{"compound": "the aqueous oxidation of the Ge-Ge bond of GeH2(GeH3)-GeH3 (a cluster model of germanium) by H2O2 with F⁻", "system": "3 further explicit waters, etchant at 1 mol/L, its parts already together, one-step oxidation", "method": "PBE0-D3(BJ)/SMD//B3LYP-D4", "remark": "this method missed its lab check; the change with temperature is unreliable; another saddle is lower in this method; ωB97M-V's barriers for Ge and SiGe are far above those from measured etch rates", "base-10 logarithm of the per-bond Eyring rate in s⁻¹ at 80 °C and a pre-associated etchant concentration of 1 mol L⁻¹": -11.6}
{"compound": "HfZrO4", "space_group": "Pc", "system": "La on Hf's site next to W on Hf's site, polar orthorhombic phase, Hf and Zr in alternate (001) planes, charge +1, atom: W with 7 O at 1.81 to 2.23 Å, part of the defect", "method": "r²SCAN", "ground-state q_Bader(W) [e]": 3.04}
{"compound": "monoclinic Ga2O3", "system": "Ca_Ga–N_O pair, C1-symmetric configuration at the Ga (CN 6) and O (CN 3) positions, charge +3", "method": "PBEsol at r²SCAN's lattice", "average N–O bond length over 2 bonds to the defect N [angstrom]": 1.353}
{"compound": "Al7BN8", "space_group": "Cm", "system": "interstitial Mo, an ordered alloy, in the growth that favours it most, with chemical potentials relative to the elements of 0 eV for Mo", "method": "r²SCAN with HSE06 band edges", "remark": "a lower state may be missing; an unsure finite-size correction; not checked against measurements", "formation energy at the VBM for charge state +6 [eV]": -2.64, "formation energy at the VBM for charge state +5 [eV]": -3.21, "formation energy at the VBM for charge state +4 [eV]": -2.10, "formation energy at the VBM for charge state +3 [eV]": -1.01}